ZnSbI (space group Cmcm), sheet, 1 layer
functional: r2SCAN+D3(BJ)
calculated smallest direct gap: 1.079 eV

YbOBr (space group P4/nmm, No. 129), 2D sheet, 3-layer-thick film
functional: optB86b-vdW
remark: 4f levels left out
calculated smallest direct gap: 4.352 eV

SrHN (space group Cmcm, No. 63), (100) surface plane, film 12.9 angstroms in thickness
functional: DFT (LDA)
calculated smallest direct gap: 0.765 eV

Li2Rb3I5 (space group Immm, No. 71), (010) surface plane, film 9.1 angstroms in thickness
functional: DFT-r2SCAN
calculated smallest direct gap: 3.868 eV

KBr3 (space group R-3m, No. 166), (10-10) surface plane, film 10.7 angstroms in thickness
functional: DFT-HSE06
calculated smallest direct gap: 2.970 eV

Rb2AgCoCl6 (space group P-3m1)
functional: DFT-r2SCAN
calculated smallest direct gap: 1.196 eV

Hf2Pt2GaBi (space group I-42d)
functional: DFT-HSE06
calculated smallest direct gap: 1.122 eV

CdBeSe2 (space group I-42d, No. 122), (110) surface plane, film 4.0 angstroms in thickness
functional: DFT (LDA)
calculated smallest direct gap: 2.718 eV